Calculated properties

- tetragonal SnO, interstitial Co, μ$_i$ = μ$_i$(pure element) for every species: r²SCAN+rVV10 with HSE06 band edges (remark: an unsure finite-size correction; a lower state may be missing; not checked against measurements) defect formation energy E^f for a mid-gap Fermi level 2.18 eV, energetically most favorable charge state, Fermi level halfway between VBM and CBM 1 e
- wurtzite CdSe, Ru at the Cd position, μ$_i$ = μ$_i$(pure element) for every species: r²SCAN+rVV10 with HSE06 band edges (remark: not checked against measurements) defect formation energy E^f for a mid-gap Fermi level 3.13 eV, energetically most favorable charge state, Fermi level halfway between VBM and CBM 1 e
- alpha-Si$_3$N$_4$, B at the N position, 2a site, 3-fold coordinated by Si, average neighbour distance 1.73 Å, with elemental reservoirs: rev-vdW-DF2 with HSE06 band edges (remark: not checked against measurements) defect formation energy E^f for a mid-gap Fermi level 3.81 eV, energetically most favorable charge state, Fermi level halfway between VBM and CBM 0.00 e
- LiNbO3-type LiTaO$_3$, Mo at the Ta position, μ$_i$ = μ$_i$(pure element) for every species: r²SCAN with HSE06 band edges (remark: not checked against measurements) defect formation energy E^f for a mid-gap Fermi level 3.32 eV, energetically most favorable charge state, Fermi level halfway between VBM and CBM 1 e
- Hf1 O4 Zr1 (P-1, no. 2), Ti at the Zr position, ordered alloy, elemental reference states for all atomic chemical potentials: HSE (remark: a hybrid suits this metal reservoir poorly; not checked against measurements) defect formation energy E^f for a mid-gap Fermi level 1.72 eV, energetically most favorable charge state, Fermi level halfway between VBM and CBM 0.00 e, defect formation energy at the valence band maximum (q = 0) 1.72 eV, defect formation energy at the valence band maximum (q = -1) 5.47 eV, defect formation energy at the valence band maximum (q = -2) 10.73 eV
- Te1 Zn1, Ru at the Zn position, μ$_i$ = μ$_i$(pure element) for every species: r²SCAN+rVV10 with HSE06 band edges (remark: not checked against measurements) defect formation energy E^f for a mid-gap Fermi level 2.91 eV, energetically most favorable charge state, Fermi level halfway between VBM and CBM -1 e
- rhombohedral GeTe, Ru at the Ge position, μ$_i$ = μ$_i$(pure element) for every species: rev-vdW-DF2 with HSE06 band edges (remark: not checked against measurements) defect formation energy E^f for a mid-gap Fermi level 1.22 eV, energetically most favorable charge state, Fermi level halfway between VBM and CBM -3 e
- Ge1 Si3 (P-4m2, no. 115), Ru at the Ge position, ordered alloy, elemental reference states for all atomic chemical potentials: r²SCAN with HSE06 band edges (remark: not checked against measurements) defect formation energy E^f for a mid-gap Fermi level 0.83 eV, energetically most favorable charge state, Fermi level halfway between VBM and CBM 0.00 e
- Bi3 Sb1 Te6 (R-3m, no. 166), interstitial Al, ordered alloy, elemental reference states for all atomic chemical potentials: rev-vdW-DF2 with HSE06 band edges (remark: a lower state may be missing; not checked against measurements) defect formation energy E^f for a mid-gap Fermi level 0.23 eV, energetically most favorable charge state, Fermi level halfway between VBM and CBM 3 e
- Al1 Sb1, interstitial Si, μ$_i$ = μ$_i$(pure element) for every species: r²SCAN+rVV10 with HSE06 band edges (remark: a lower state may be missing; not checked against measurements) defect formation energy E^f for a mid-gap Fermi level 3.33 eV, energetically most favorable charge state, Fermi level halfway between VBM and CBM 1 e
- O6 Pb2 Ti1 Zr1 (R3m, no. 160), W at the Zr position, μ$_i$ = μ$_i$(pure element) for every species: rev-vdW-DF2 with HSE06 band edges (remark: not checked against measurements) defect formation energy E^f for a mid-gap Fermi level 2.97 eV, energetically most favorable charge state, Fermi level halfway between VBM and CBM 2 e
- polar orthorhombic ZrO$_2$, Au at the Zr position, μ$_i$ = μ$_i$(pure element) for every species: rev-vdW-DF2 with HSE06 band edges (remark: not checked against measurements) defect formation energy E^f for a mid-gap Fermi level 10.73 eV, energetically most favorable charge state, Fermi level halfway between VBM and CBM -1 e
- C (Fd-3m), Ga on C's site, with the pure elements as reservoirs: r²SCAN with HSE06 band edges (remark: not converged with the cell's size; not checked against measurements) defect formation energy E^f for a mid-gap Fermi level 7.29 eV, energetically most favorable charge state, Fermi level halfway between VBM and CBM -1 e
- anatase TiO$_2$, interstitial Mn, μ$_i$ = μ$_i$(pure element) for every species: rev-vdW-DF2 with HSE06 band edges (remark: a lower state may be missing; not checked against measurements) defect formation energy E^f for a mid-gap Fermi level -3.28 eV, energetically most favorable charge state, Fermi level halfway between VBM and CBM 4 e
- zincblende GeSi (F-43m, no. 216), Gd at the Ge position, μ$_i$ = μ$_i$(pure element) for every species: HSE (remark: not converged with the cell's size; the guest's 4f shell is frozen; not checked against measurements) defect formation energy E^f for a mid-gap Fermi level 2.25 eV, energetically most favorable charge state, Fermi level halfway between VBM and CBM -1 e, defect formation energy at the valence band maximum (q = +1) 2.23 eV, defect formation energy at the valence band maximum (q = 0) 2.48 eV, defect formation energy at the valence band maximum (q = -1) 2.79 eV
- Si, Cl substitutional, μ$_i$ = μ$_i$(pure element) for every species: rev-vdW-DF2 with HSE06 band edges (remark: not checked against measurements) defect formation energy E^f for a mid-gap Fermi level 2.11 eV, energetically most favorable charge state, Fermi level halfway between VBM and CBM 1 e
- ZnInGaO4 (R3m), Y on In's site, with the pure elements as reservoirs: r²SCAN with HSE06 band edges (remark: not checked against measurements) defect formation energy E^f for a mid-gap Fermi level -4.67 eV, energetically most favorable charge state, Fermi level halfway between VBM and CBM 0.00 e
- 2H-MoS$_2$, interstitial O, μ$_i$ = μ$_i$(pure element) for every species: r²SCAN+rVV10 with HSE06 band edges (remark: a lower state may be missing; not checked against measurements) defect formation energy E^f for a mid-gap Fermi level -0.18 eV, energetically most favorable charge state, Fermi level halfway between VBM and CBM 0.00 e
- Mg1 O1, interstitial P, μ$_i$ = μ$_i$(pure element) for every species: HSE (remark: a lower state may be missing; not checked against measurements) defect formation energy E^f for a mid-gap Fermi level 8.76 eV, energetically most favorable charge state, Fermi level halfway between VBM and CBM 3 e, defect formation energy at the valence band maximum (q = +3) -1.05 eV
- MgAl$_2$O$_4$ spinel (Fd-3m, no. 227), Cr at the Mg position, μ$_i$ = μ$_i$(pure element) for every species: r²SCAN with HSE06 band edges (remark: not checked against measurements) defect formation energy E^f for a mid-gap Fermi level 3.09 eV, energetically most favorable charge state, Fermi level halfway between VBM and CBM 1 e
- zinc-blende GaP (F-43m), vanadium (V, which isn't a vacancy) on Ga's site, with the pure elements as reservoirs: rev-vdW-DF2 with HSE06 band edges (remark: not checked against measurements) defect formation energy E^f for a mid-gap Fermi level 1.08 eV, energetically most favorable charge state, Fermi level halfway between VBM and CBM 0.00 e
- alpha-GeSe (Pnma, no. 62), Sb at the Se position, μ$_i$ = μ$_i$(pure element) for every species: r²SCAN+rVV10 with HSE06 band edges (remark: not checked against measurements) defect formation energy E^f for a mid-gap Fermi level 1.33 eV, energetically most favorable charge state, Fermi level halfway between VBM and CBM -1 e
- YAl3N4 (Cm), Ga on Y's site, an ordered alloy, with the pure elements as reservoirs: rev-vdW-DF2 with HSE06 band edges (remark: not checked against measurements) defect formation energy E^f for a mid-gap Fermi level 0.51 eV, energetically most favorable charge state, Fermi level halfway between VBM and CBM 0.00 e
- alpha-AlF3 (R-3c), As on Al's site, with the pure elements as reservoirs: r²SCAN with HSE06 band edges (remark: not checked against measurements) defect formation energy E^f for a mid-gap Fermi level 8.42 eV, energetically most favorable charge state, Fermi level halfway between VBM and CBM 0.00 e